Simulation summary

According to HSE, oxygen vacancy with incorporated nitrogen near the interface of amorphous SiO2 on amorphous InGaZnO4, model 2 (1.2 Å into the amorphous InGaZnO4 from interface 1) (remark: one site in one model; not checked against measurements) has a binding energy Eb referenced to an isolated N atom, positive for a bound state, with the defect charge unchanged at +1 of 4.18 eV and a binding energy Eb referenced to an isolated N atom, positive for a bound state, with the defect charge unchanged at 0 of 4.26 eV. At the HSE level, O-deficient site (V_O) with added N close to the a-Al2O3/a-InGaZnO4 interface (1.2 Å into the amorphous Al2O3 from interface 1) (remark: one site in one model; includes a wider rearrangement of the stack; a lower structure may be missing; not checked against measurements) shows a binding energy Eb referenced to an isolated N atom, positive for a bound state, with the defect charge unchanged at +2 of 1.85 eV, an E_bind of N (isolated-atom reference, positive = stable against loss of the atom), EF at mid-gap of amorphous InGaZnO4 of 1.86 eV and a detachment energy of nitrogen as a free atom when the Fermi level lies at the conduction band edge of amorphous InGaZnO4 of 3.79 eV. At the r²SCAN level, O-deficient site (V_O) with added N close to the a-HfO2/a-InGa3Zn2O8 interface (1.0 Å into the amorphous HfO2 from interface 1) (remark: one site in one model; not checked against measurements) shows a binding energy Eb referenced to an isolated N atom, positive for a bound state, with the defect charge unchanged at 0 of 6.16 eV.